DFT results

RbKSn2Sb2 (No. 99) / r2SCAN+D3(BJ) / calculated band gap 0.0 eV
BaHfSe3 (No. 167), at the lattice parameters of BaHfS3 / SOGGA11-X / calculated band gap 2.7 eV
LiK2AlCl6 (No. 225) / HSE06 / calculated band gap 5.6 eV
MoPdSe4 (No. 14) / AM05 / calculated band gap 0.0 eV